DFT results

| Crystal | Space group | Method | Remark | Result |
|---|---|---|---|---|
| Na5CaTaP4 | Cc | DFT-r2SCAN | - | electron mass 8° off the [101] direction 0.54 m0; b-axis electron effective mass 0.96 m0; electron mass 6° off the [10−1] direction 1.4 m0 |
| TlZnRuF6 | Imma | DFT-r2SCAN | - | electron effective mass along the a axis 34 m0 |
| YMnNiSi2 | I-4m2 | DFT-r2SCAN | - | interband ε2 at 3 eV 13; interband ε2 at 5 eV 8.5 |
| Pd12CuIn3 | P4/mmm | DFT-r2SCAN | - | per-atom electron population of the occupied Pd(4d) states 9.4; centroid of the occupied Pd 4d PDOS (EF = 0) -2.55 eV; per-atom electron population of the occupied Cu(3d) states 9.7; centroid of the occupied Cu 3d PDOS (EF = 0) -2.27 eV; per-atom electron population of the occupied In(5s) states 1.1; centroid of the occupied In 5s PDOS (EF = 0) -6.14 eV |
| K2AgNp2Se6 | P-1 | DFT-HSE06 | - | calculated Eg 0.53 eV |
| K2(NH3)H2 | Cm | DFT-HSE06 | - | calculated Eg 4.54 eV |
| BaRhBiAs | P4/nmm | r2SCAN+rVV10 | - | free-carrier plasma energy without interband screening 5.12 eV; minimum principal-axis bare plasma energy ħω_p,min 1.07 eV; first (lowest) plasmon energy 11.23 eV; −Re(ε)/Im(ε) at a wavelength of 633 nm 0.33; total solar absorptance of an opaque surface 43 %; daylight transmittance of a 10 nm film 49 % |
| Rh5PdIn6 | Cmmm | DFT-r2SCAN | elastically unstable | 44 component of the elastic stiffness tensor in Voigt notation 78.5 GPa; 55 component of the elastic stiffness tensor in Voigt notation 79.3 GPa; 66 component of the elastic stiffness tensor in Voigt notation -28.6 GPa |
| AsSeS | C2/m | r2SCAN+rVV10 | - | average QTAIM charge of As 0.69 e; average QTAIM charge of Se -0.41 e; average QTAIM charge of S -0.28 e |
| YNiAl2 | Cmcm | DFT-r2SCAN | - | free-carrier plasma energy without interband screening 3.93 eV; minimum principal-axis bare plasma energy ħω_p,min 3.07 eV; first (lowest) plasmon energy 14.77 eV; −Re(ε)/Im(ε) at a wavelength of 633 nm 0.05; total solar absorptance of an opaque surface 44 %; daylight transmittance of a 10 nm film 24 % |
| Ba4InNb3O12 | Im-3m | DFT-r2SCAN | - | formation energy per atom -2.99 eV/atom |
| K2Ti8O17 | C2/m | DFT-r2SCAN | - | Bader volume averaged over K sites 18.9 Å^3; Bader volume averaged over Ti sites 7.1 Å^3; Bader volume averaged over O sites 14.4 Å^3 |
| InAsS3 | Pnma | r2SCAN+rVV10 | - | hole effective mass along b 0.66 m0; effective mass of holes in the a direction 1.5 m0; hole eff. mass (c direction) 11 m0 |
| α-Eu2GeS4 | - | DFT-HSE06 | - | calculated lowest direct bandgap 2.03 eV |
| Na5Pr4Ge4O16F | I-4 | DFT-r2SCAN | - | hole eff. mass (c direction) 4.8 m0 |
| IrPtSi2 | Pmc21 | DFT-r2SCAN | - | volume 14.6 Å3/atom |